{"compound": "reaction Cu(P(CH3)3)(Cp)* + H* → Cu(P(CH3)3)* + CpH* on Al-terminated θ-CuAl2(001) precovered with 16.4 H per nm²", "system": "1.83 nm² cell", "method": "rev-vdW-DF2", "remark": "the barrier may be too high, as the path starts above the reactants' lowest state; the surface itself rearranges; the layer rearranges into a higher form than its reference, and a lower one may exist; may include a further rebuilding of the surface; DFT didn't follow the whole path", "length of the breaking Cu-C bond in the transition state [Å]": 2.12, "forming C-H bond distance at the TS [Å]": 3.13, "modulus of the imaginary harmonic frequency of the transition structure on a rigid slab [1/cm]": 23, "ZPVE correction to the forward barrier height [eV]": -0.05}